Calculated properties

DFT (r2SCAN) run on GaBiO3(001) surface (P21/c, no. 14), 7.5 Å film finished: electron affinity = 2.4 eV
DFT (PBEsol) run on CuSbF6 (R-3) (remark: doubtful: it relaxed to a cell whose proportions differ from the given one's by over 8%) finished: density of states within about 0.4 eV of the Fermi level = 0.321 states/eV per atom, spin polarisation near the Fermi level = -31.05 %, largest spin moment on one atom = 0.161 μB
HISS run on Ni2YbAs2 (Fmmm, no. 69) finished: calculated band gap = 0.0 eV
DFT (r2SCAN) run on Hf4MgN5, film with its surfaces parallel to the (001) planes, about 9 Å thick ({100} on the underlying cubic axes), with Ca for the outermost Mg finished: density of states within about 0.2 eV of the Fermi level = 0.198 states/eV per atom
HSEsol run on AuCu5 (P-62m) finished: calculated band gap = 0.0 eV
DFT (PBEsol) run on Cu2ZnSnS4 (P-42m) finished: density of states within about 0.4 eV of the Fermi level = 0.132 states/eV per atom
DFT (r2SCAN) run on gurimite (barium orthovanadate), substitutional Rh on the vanadium site (Rh_V), 1 in 4 (remark: doubtful) finished: calculated widest gap near the Fermi level = 1.434 eV; vs experiment: undoped Ba3V2O8 (rhombohedral, R-3m): optical gap 4.0 eV (fundamental absorption boundary, optical absorption)
DFT (r2SCAN) run on D019 trititanium aluminide, neutral N in an interstitial position (N_i), 24-atom cell, Al-rich finished: formation energy = -4.1 eV
PET-OMat-S (machine-learned potential) run on AgSnBi (F-43m), Ca substituting for Ag, 1 in 8 finished: substitution energy = -0.7 eV
hybrid DFT (HSE06) run on RuNb2Ta2(110) surface (I4/mmm, no. 139), 4.5 Å film finished: density of states within about 0.2 eV of the Fermi level = 0.894 states/eV per atom
DFT (PBEsol) run on PtLaGe3(100) surface (P2/m, no. 10), 4.2 Å film finished: work function = 3.6 eV
hybrid DFT (HSE06) run on GaMg2 (P31m, no. 157), neutral Mg vacancy (VMg) (13-fold site), 54-atom cell, Ga-rich (remark: doubtful: it includes the strain energy of another functional's geometry) finished: formation energy = 0.8 eV
DFT (r2SCAN) run on InZnTi4O2 (P-6m2, no. 187), neutral Zn-on-Ti antisite (ZnTi) (site 2 of 2), 32-atom cell, from the pure elements finished: formation energy = 1.0 eV
DFT (PBEsol) run on barium tungstate (BaWO4) (C2/c, no. 15), substitutional Cd on the W site (CdW), 1 in 4 finished: substitution energy = 12.8 eV
rVV10 run on LiCdBO3 (P-1), (001) surface, 5.5 Å film finished: calculated smallest direct gap = 3.252 eV
DFT (PBEsol) run on CuAg (P21/m, no. 11) finished: calculated band gap = 0.0 eV
r²SCAN-L run on rocksalt indium(III) arsenide, substitutional Ir on the In site (IrIn), 1 in 16 finished: density of states within about 0.4 eV of the Fermi level = 0.496 states/eV per atom
DD-RSH-CAM run on TaCsI6 (C2/c, no. 15), neutral I vacancy (VI) (site 1 of 3), 32-atom cell finished: calculated gap between filled and empty levels = 1.032 eV, net spin moment of the cell = 1 μB, largest spin moment on one atom = 0.726 μB
hybrid DFT (HSE06) run on RhIrLa2B2N2(001) surface (P-4m2, no. 115), 7.5 Å film (remark: doubtful: it includes the strain energy of another functional's geometry) finished: surface energy = 1.0 J/m2
DFT (PBEsol) run on GaPd3 (P63/mmc, no. 194) finished: volume = 14 Å³/atom
DFT (r2SCAN) run on AlInGa6As2Sb6 (Cm) finished: density of states within about 0.4 eV of the Fermi level = 0.047 states/eV per atom, energy of mixing from InGa3AsSb3 and AlGa3AsSb3 in the P3m1 structure = -0.424 meV/atom
mBEEF run on aluminium selenide (Al2Se3), film with its surfaces parallel to the (110) planes, about 7 Å thick finished: electron affinity = 3.6 eV
hybrid DFT (HSE06) run on IrSc6As2(10-10) surface (P-62m, no. 189), 12.6 Å film finished: calculated band gap = 0.0 eV
PET-OMat-S (machine-learned potential) run on ScVAu4 (P4/mmm) finished: elastic constant C44 = 63.72 GPa, Poisson's ratio (Hill average) = 0.328
DFT (r2SCAN) run on GaRuHf(10-10) surface (P-62m, no. 189), 12.1 Å film finished: calculated band gap = 0.0 eV
DFT (LDA) run on Tl3SCl (C2/m, no. 12), neutral interstitial Tl (Tl_i), 30-atom cell finished: calculated widest gap near the Fermi level = 0.250 eV, calculated gap between filled and empty levels = 0.000 eV
HISS run on Sn2InCu2Ag3 (Pm, no. 6), substitutional Au on the Ag site (AuAg) (next to 2 Ag, 4 Cu, 2 In and 3 Sn), 1 in 12 finished: density of states within about 0.4 eV of the Fermi level = 0.241 states/eV per atom
DFT (PBEsol) run on AlAuS2(001) surface (C2/c, no. 15), 11.7 Å film finished: calculated smallest direct gap = 1.655 eV
DFT (PBEsol) run on In2Y4O (P21/m, no. 11) finished: formation energy = -1.2 eV/atom
MACE-MPA-0 (machine-learned potential) run on AuSn2Bi (R3m) finished: shear modulus (Hill average) = 9.60 GPa, Young's modulus (Hill average) = 27.09 GPa, elastic constant C11 = 59.93 GPa, elastic constant C12 = 44.83 GPa, elastic constant C13 = 46.13 GPa, elastic constant C33 = 58.88 GPa
vdW-DF3-opt2 run on CrB-type strontium monogermanide(001) surface (Cmcm, no. 63), 14.5 Å film (remark: doubtful) finished: work function = 3.1 eV
DFT (LDA) run on hexagonal Pd2Ge, substitutional Al on the Pd site (AlPd) (4-fold site), 8.33% Al finished: density of states within about 0.4 eV of the Fermi level = 0.296 states/eV per atom